1. ordered Hf₀.₅Zr₀.₂₅Ti₀.₂₅Si₂ [C222, #21], neutral Hf vacancy, 24-atom cell, chemical potentials of the pure elements: PET-OMat-S (machine-learned potential) formation enthalpy 3.75 eV